DFT results

| Compound | Symmetry | System | Functional | Remark | Result |
|---|---|---|---|---|---|
| N interstitial at the metastable configuration of the coincidence-lattice interface between Al-terminated θ-CuAl2(001) and Ta-terminated WC-type TaN(0001) | - | one solute per 1.08 nm² of interface, lattice-matched at 3:15 surface cells with a 15° twist, mismatch strain of 0.1% and -3.7% taken up by TaN | RPBE | the same calculation in r2SCAN missed its lab check; an idealized interface, with no sites tried inside the TaN; the clean interface may be only metastable; it's nearly two separate defects in one place; may depend strongly on the coverage; the conductor would break within itself first; the fracture surfaces are metastable | free-surface minus interface segregation energy per solute atom (Rice-Wang, negative = embrittling), with the solute on the CuAl2 fracture surface 0.46 eV |
| silicon-I | - | Sb_Si–Si_i pair, magnetic moment 0 μB in charge state +1 and 1 μB in charge state 0, metastable configuration in charge states +1 and 0 | DD-r²SCAN + one-dimensional multiphonon theory with HSE06 coupling | from an extrapolated curve; other routes probably dominate; such values missed their lab check badly, and real capture can be far faster | direct MPE electron capture cross section at 300 K (initial charge +1) 2.5e-15 cm² |
| layered hexagonal (held flat) BeO with Mg on 50% of the cation sites | - | stress-free, one quasi-random Be24Mg24O48 cell | r²SCAN+rVV10 | - | V per cation 18.34 Å3; c/a lattice parameter ratio 1.426 |
| hydroxylated monoclinic HfO2(-111), with 2.3 terminal OH and 2.3 bridging OH per nm² | - | reaction O-H* + InCp → O-In* + CpH (first ligand exchange), A_cell = 1.31 nm² | r²SCAN+rVV10 | not checked against measurements | reactant adsorption energy (negative if bound) -0.88 eV; energy of the separated products relative to the separated reactants for the best site identified -0.11 eV |
| Ga on Si's site near the interface of SiO2 on the polar faces of Al0.25Ga0.75N | - | 2.3 Å into the amorphous SiO2 from interface 1, the metal face, (0001), of Al0.25Ga0.75N against SiO2, at a site bonded to 4 O | r2SCAN | one site in one model; includes a wider rearrangement of the stack; involves a charge at which the stack's own anions bond to each other; not converged with the cell's size; the same calculation in HSE06 missed its lab check | effective correlation energy U for defect charge q = 0 -0.10 eV |
| Ga2O3 in the amorphous phase | - | Ga atom (bonded to 4 O at 1.85 to 1.87 Å), melt-quench model no. 8, without defects | r²SCAN with semicore states | such values missed their lab check; a learned potential made the glass | ⁷¹Ga quadrupolar coupling constant C_Q 13.8 MHz |
| α-cristobalite SiO2(101) with a single-silanol surface concentration of 4.9 × 10¹⁴ cm⁻² | - | reaction Mg-O-H* + SiCl4 → Mg-O-SiCl3* + HCl (next cycle's ligand exchange; following O-H* + MgCp2 → O-Mg(C5H5)* + CpH and then O-Mg(C5H5)* + H2O → O-Mg(OH)* + CpH; the grafted Mg is bonded to two O and one OH of the surface), A_cell = 1.63 nm² | RPBE//r²SCAN+rVV10 | not checked against measurements; the starting surface has a lower form | reactant adsorption energy (negative if bound) -0.39 eV; ΔE from infinitely separated reactants to infinitely separated products -0.48 eV; energy of the separated products relative to the separated reactants for the best site identified -0.57 eV; E(adsorbed products before desorption) − E(separated reactants) -0.54 eV; desorption energy of the gaseous byproduct 0.06 eV |
| tungsten disulphide | - | W PKA, 2H stacking, CN = 6 (S), N = 150 atoms, T = 0 K, lattice from r2SCAN+rVV10, recoil tilted ~3° from [-1010], 38° from the vector to a bonded atom, impact parameter b = 1.5 Å for the S 1.9 Å downrange, E_PKA = 32.6 eV, single run | r²SCAN molecular dynamics | may be off, as a trajectory didn't conserve energy well | excess potential energy over the defect-free crystal at t = 8.88 fs 3.71 eV; excess potential energy over the defect-free crystal at t = 13.05 fs 6.98 eV; excess potential energy over the defect-free crystal at t = 20.08 fs 10.00 eV; excess potential energy over the defect-free crystal at t = 29.52 fs 14.42 eV; excess potential energy over the defect-free crystal at t = 41.28 fs 19.94 eV; excess potential energy over the defect-free crystal at t = 66.12 fs 23.06 eV |
| amorphous indium gallium oxide with an atomic In:Ga ratio of 1:1 | - | Ga atom (neighbours O at 1.88, 1.93, 1.95, 1.98 and 2.06 Å; nearest metal Ga at 2.93 Å), melt-quench model no. 8, without defects | LAK ΔSCF on r²SCAN geometries | not checked against measurements; a learned potential made the glass | Ga 2p core-level binding energy shift relative to the Ga average in the defect-free film -0.38 eV |
| HZO | #7 | F_O–Y_Hf pair, polar orthorhombic phase, Hf and Zr in alternate (001) planes, charge +1, spin 1/2, on the O site with 2 Hf and 1 Zr at a mean 2.11 Å, about C1 symmetry, nucleus: Hf with 7 O at 2.00 to 2.25 Å, 3.13 Å from the atom with the most spin | HSE06 | a lower, rearranged state exists; the isotropic part lacks core polarization | principal component of A(¹⁷⁷Hf) with the smallest absolute value -5.55 MHz; intermediate-magnitude principal value of the ¹⁷⁷Hf hyperfine tensor -5.91 MHz; ¹⁷⁷Hf principal hyperfine coupling constant (largest in magnitude) -6.24 MHz |
| alpha-Al2O3 | R-3c | Ca on Al's site next to N on O's site, charge 0 | r2SCAN | such values missed their lab check, which had only other elements | Al 2p E_B(defective) − E_B(pristine) in the initial-state picture for an atom 2.1 Å from the defect centre -0.17 eV; Al 2p E_B(defective) − E_B(pristine) in the initial-state picture for an atom 2.3 Å from the defect centre -0.01 eV; Al 2p E_B(defective) − E_B(pristine) in the initial-state picture for an atom 2.4 Å from the defect centre 0.01 eV; Al 2p E_B(defective) − E_B(pristine) in the initial-state picture for an atom 3.6 Å from the defect centre 0.13 eV; Al 2p E_B(defective) − E_B(pristine) in the initial-state picture for an atom 4.6 Å from the defect centre 0.66 eV |
| CH3OH* → CH3O* + H* on Mo(110) precovered with 7.1 CO/nm² | - | slab cell with a surface area of 1.12 nm² | optB88-vdW//rev-vdW-DF2 | not checked against measurements | reaction energy E_rxn, non-interacting separate adsorbates -1.09 eV |
| IGZO | #10 | Sn_In–O_i pair, cation-ordered structure, In site coordinated by 6 O, average distance 2.19 Å, total magnetic moment 1 μB for q = 0 and 0 μB for q = -1 | HISS | one charge is never the lowest (negative U); it has rearranged away from the named sites; the pair isn't bound at some charges; the carrier changes its orbital on the way; one vibration describes it poorly; from an extrapolated curve; such barriers missed their lab check, and real ones can be far lower | E_b,p (classical, CC diagram, q = -1 before capture) 0.40 eV |
| Zn2SnO4 (P4122) with Ti on 6.25% of the Sn sites (7.7×10²⁰ cm⁻³) | - | periodic array of neutral dopants, at the undoped r2SCAN lattice, no spin-orbit coupling | r2SCAN | not checked against measurements | change in VBM energy due to doping, with the host atom cores as reference -0.002 eV; VBM spectral weight 99 %; projection of the VBM state onto Ti 0.1 %; energy shift of the bottom of the conduction band on doping, with the cores of the host atoms lined up 0.081 eV; unfolded weight at the conduction band edge E_c 97 %; Ti contribution to the conduction band minimum 0.3 % |
| monoclinic ZrO2 | P21/c | Os on Zr's site, charge +1, spin 3/2, about C1 symmetry, nucleus: Zr with 7 O at 2.04 to 2.25 Å, 3.22 Å from the atom with the most spin | HSE06 | hardly checked against measurements for such a metal; the isotropic part lacks core polarization | ⁹¹Zr dipolar hyperfine term T (A∥ = a_iso + 2T) -0.84 MHz |
| amorphous In-Ga oxide (In:Ga = 3:1) | - | O atom (bonded to 2 In and 1 Ga; 3.35 Å from the defect) at an O vacancy (charge +2; the missing O was bonded to 2 In and 1 Ga; nearest metals In at 2.3 Å, Ga at 2.3 Å, In at 2.4 Å, Ga at 3.2 Å and In at 3.4 Å) | LAK on r²SCAN geometries | such values missed their lab check; a learned potential made the glass; includes a lasting rearrangement of the glass | ¹⁷O quadrupole coupling C_Q (eQV_zz/h) 4.89 MHz |